- the gas-phase dissociation SnCl3(OCH2CF3) → SnCl3 + OCH2CF3: PBE0-D3(BJ)//ωB97X-D3(BJ) (remark: not checked against measurements) bond dissociation energy at 0 K 2.92 eV
- dissociative (e,2e) reaction of gas-phase IrF2Cl leading to neutral IrF2 and the Cl⁺ ion: r2SCAN-D4//ωB97X-D3(BJ) (remark: not checked against measurements) thermochemical threshold energy at 0 K 16.07 eV
- the aqueous oxidation of the Si-Sn bond of Si(OH)3-SnH3 (a cluster model of SiGeSn) by HO2⁻, 3 further explicit waters, etchant at 1 mol/L, multistep oxidation: PBE0-D3(BJ)/SMD//B3LYP-D4 (remark: this method missed its lab check) Gibbs energy of the reactant complex relative to the separated reactants (25 °C) -25.0 kJ/mol, Gibbs energy of the first transition state relative to the separated reactants (Si-O forms, 25 °C) 19.5 kJ/mol, Gibbs energy of the intermediate relative to the separated reactants (adduct, 25 °C) -6.1 kJ/mol, Gibbs energy of the product complex relative to the separated reactants (25 °C) -448.2 kJ/mol
- EtI adsorbed on Si(100)-(2×1), with one H on each dimer atom, 0.85 intact molecules per nm²: r2SCAN+rVV10 in VASP (remark: not checked against measurements) adsorption energy (negative if bound) -0.30 eV